DFT results

* amorphous InGaZnO4, O atom (neighbours Ga at 1.94 Å (which has 3 O), Zn at 1.94 Å (5 O), In at 2.18 Å (6 O), In at 2.20 Å (6 O); 3.75 Å from the defect) at an O vacancy holding one H (charge -1; as H on metal; the missing O was bonded to 1 In, 2 Ga and 1 Zn; nearest metals Ga at 2.0 Å, Zn at 2.0 Å, Ga at 2.2 Å, In at 2.4 Å and Zn at 3.3 Å): HSE06 on r2SCAN geometries (remark: such values missed their lab check; a learned potential made the glass; it may ionize in a larger cell; metals trap two of the electrons, and in HSE06 such forms are almost never as stable as charge +1) C_Q (e²qQ/h) of ¹⁷O -2.54 MHz, η$_{Q}$ 0.45
* α-quartz SiO2 (P3221), Ge on Si's site next to a vacancy of O, charge +2, atom: Ge with 3 O at 1.67 to 1.69 Å, part of the defect: DFT (r2SCAN) net Bader charge on Ge in the ground state 2.44 e